Simulation summary

- LaMoO28Si8Y6 (space group P1): r2SCAN meta-GGA compression modulus 116 GPa
- KBiO2 (space group C2/c): r2SCAN meta-GGA compression modulus 33 GPa
- NOSc2 (space group R-3m): r2SCAN meta-GGA compression modulus 199 GPa
- Ta4MoC5 (space group P63/mmc): r2SCAN meta-GGA compression modulus 341 GPa
- CeCmO4 (space group P4/mmm): r2SCAN meta-GGA compression modulus 183 GPa
- Cr3Nb9S16 (space group P-3m1): r2SCAN meta-GGA compression modulus 98 GPa
- CoGeTi (space group Pnma): r2SCAN meta-GGA compression modulus 158 GPa
- Cu3Hf2O12Ta2 (space group Pn-3): r²SCAN+U compression modulus 227 GPa
- Be2AlCN (space group P63cm): r2SCAN meta-GGA compression modulus 178 GPa
- MgN3ScZr (space group P3112): r2SCAN meta-GGA compression modulus 203 GPa
- Ag4Ba3Bi4 (space group Immm): r²SCAN+rVV10 compression modulus 48 GPa
- CoLu6O24V5 (space group I-4): r²SCAN+U compression modulus 164 GPa